Computed values

| compound | space group | system | functional | remark | result |
|---|---|---|---|---|---|
| Mg4SiSn | P4/mmm | - | hybrid DFT (HSE06) | - | cell volume per atom 23.5 Å^3/atom |
| BeHg<sub>3</sub>S<sub>2</sub>Se<sub>2</sub> | Fmm2, #42 | - | hybrid DFT (HSE06) | - | longest Be bond length in the first coordination shell 2.274 Å |
| HfTi<sub>2</sub>Fe<sub>2</sub>OsAl<sub>6</sub> | Cm, #8 | - | DFT (r2SCAN) | doubtful | CBM effective mass 0.44 m_e |
| V<sub>2</sub>Mn<sub>3</sub>Si | R-3m, #166 | - | SevenNet-l3i5 (machine-learned potential) | - | Voigt–Reuss–Hill shear modulus 74.74 GPa; polycrystalline Young's modulus (Hill) 197.1 GPa; elastic modulus C<sub>11</sub> 303.7 GPa; elastic modulus C<sub>12</sub> 146.1 GPa; elastic modulus C<sub>13</sub> 112.0 GPa; elastic modulus C<sub>33</sub> 285.0 GPa |
| CGe<sub>2</sub>Si<sub>5</sub> | I-42m, #121 | - | evGW0@r2SCAN | - | theoretical E<sub>g</sub> 0.83 eV |
| Hf2Ag | I4/mmm | - | LAK | - | formation enthalpy -0.01 eV per atom |
| Al2Tl2SSe3 | P3m1 | -3% biaxial strain in the (0001) plane | DFT (PBEsol) | - | theoretical E<sub>g</sub> 0.00 eV |
| ordered Mg<sub>0.5</sub>Hg<sub>0.5</sub>PbP<sub>2</sub> | I-4, #82 | - | DFT (r2SCAN) | - | formation enthalpy -0.03 eV per atom |